{"formula": "fluorinated m-HfO2(001), 7.6 F nm⁻² in bridging sites", "case": "recoil ejection of O from the surface, O recoil at polar 25° from the outward normal, random open azimuth, O 0.21 Å below the topmost atom with 2 bonds to surface Hf atoms, 1.06 nm² slab cell, 0 K", "xc": "HSE06 on r2SCAN geometries", "remark": "not checked against measurements", "frozen-atom removal energy (to take neutral O far away with every atom frozen) [eV]": 9.47}
{"formula": "amorphous InGaZnO4 bearing OH, reconstructed and then loaded with 3.4 HF per square nanometre", "case": "recoil ejection of ZnF from the surface, ZnF with its shared ligands kicked outward normal to the surface, its Zn bonded to 3 surface O atoms and its F atoms making 1 bonds to surface Zn, Zn 1.29 Å under the uppermost atom, 1.16 nm², 0 K", "xc": "r2SCAN meta-GGA", "remark": "not checked against measurements; a learned potential made the glass", "frozen-atom removal energy (to take neutral ZnF far away with every atom frozen) [eV]": 7.80}
{"formula": "(110)-oriented Si slab terminated with one H per top atom and then given 7.2 F-for-H substitutions per nm²", "case": "recoil ejection of F from the surface, PKA: F with 1 F–Si bond to the surface, depth from topmost atom: 0.03 Å, direction: outward normal, cell: 1.25 nm², temperature: 0 K", "xc": "HSE06 on r2SCAN geometries", "remark": "the same calculation in r2SCAN missed its lab check on differences between elements' cohesive energies", "frozen-atom removal energy (to take neutral F far away with every atom frozen) [eV]": 5.54}
{"formula": "α-cristobalite SiO2(101) bearing 4.9 F per nm², subsequently dosed with 4.9 HF per nm²", "case": "recoil ejection of H from the surface, kick along the outward normal to the H atom and not to its ligands, which has 1 H-F bond to the surface or its ligands and lies 1.16 Å below the highest atom, 1.63 nm² cell at 0 K", "xc": "r2SCAN+rVV10 on r2SCAN geometries", "remark": "not checked against measurements", "frozen-atom removal energy (to take neutral H far away with every atom frozen) [eV]": 6.41}
{"formula": "initially bare α-Al2O3(0001), then modified (O replaced by 2 Cl: 5.1 per nm²)", "case": "recoil ejection of AlCl from the surface, kick along the outward normal to the group fragment of 1 Al and 1 Cl as a whole with ligands that it shared with its neighbours, which has 2 Al-O, 2 Al-Cl and 1 Cl-Al bonds to the surface and whose Al lies 4.32 Å below the highest atom, 1.37 nm² cell at 0 K", "xc": "r2SCAN meta-GGA", "remark": "not checked against measurements", "frozen-atom removal energy (to take neutral fragment of 1 Al and 1 Cl far away with every atom frozen) [eV]": 10.61}
{"formula": "initially adsorbate-free Cu(111) slab with H added at an areal density of 27.3 nm⁻²", "case": "recoil ejection of H from the surface, primary knock-on atom H in the topmost position, 3 H–Cu bonds to the slab, directed along the normal toward vacuum, 0.66 nm² cell, 0 K", "xc": "r2SCAN+rVV10 on r2SCAN geometries", "remark": "the same calculation in r2SCAN missed its lab check on differences between elements' cohesive energies", "frozen-atom removal energy (to take neutral H far away with every atom frozen) [eV]": 2.55}
{"formula": "initially bare Mo(110), then modified (added N: 4.8 per nm²)", "case": "recoil ejection of N from the surface, kick along the outward normal to the N atom, which has 3 N-Mo bonds to the surface and is outermost, 0.84 nm² cell at 0 K", "xc": "RPBE on r2SCAN geometries", "remark": "the same calculation in r2SCAN missed its lab check on differences between elements' cohesive energies", "frozen-atom removal energy (to take neutral N far away with every atom frozen) [eV]": 6.90}
{"formula": "H-terminated Si0.5Ge0.5(100)-(2×1), one H per dimer atom, with Cl replacing H at 6.5 nm⁻²", "case": "recoil ejection of GeCl from the surface, surface-normal impulse toward the vacuum on all of GeCl, linked to the slab by 3 Ge–Si bonds, its Ge located 2.09 Å below the uppermost atom, 1.22 nm² cell at 0 K", "xc": "r2SCAN meta-GGA", "remark": "not checked against measurements", "frozen-atom removal energy (to take neutral GeCl far away with every atom frozen) [eV]": 5.43}
{"formula": "bare buckled-dimer Ge(100)-p(2×2) + F (6.3 nm⁻²)", "case": "recoil ejection of GeF from the surface, GeF group with 3 Ge–Ge bonds to the solid and its Ge at 1.64 Å below the outermost atom, launched as a whole along the outward normal, 1.28 nm² surface cell, T = 0 K", "xc": "r2SCAN meta-GGA", "remark": "this method missed its lab check on differences between elements' cohesive energies", "frozen-atom removal energy (to take neutral GeF far away with every atom frozen) [eV]": 4.71}